Simulation summary

We ran PET-OMat-S (machine-learned potential) on a (101̄0)-oriented Sc₂PdGa₃ surface (space group P6₃/mmc) (9.1 Å slab) and found that its surface energy is 1.04 J/m2.
We ran PBEsol on a (110)-oriented KO surface (space group Cmce) (4.8 Å slab) and found that its surface energy is 0.34 J/m2.